Simulation summary

CH2CH2OH adsorbate on Rh(111) precovered with acetylacetonate (acac) at an areal density of 1.9 nm⁻², 1.57 nm² cell, acac: acetylacetonate
functional: rev-vdW-DF2
shortest bond from adsorbate C to surface Rh: 2.09 Å
shortest bond from adsorbate O to surface Rh: 2.19 Å
longest C-H bond length within the adsorbate: 1.11 Å
C-C bond length within the adsorbate: 1.51 Å
C-O bond length within the adsorbate: 1.45 Å
O-H bond length within the adsorbate: 1.01 Å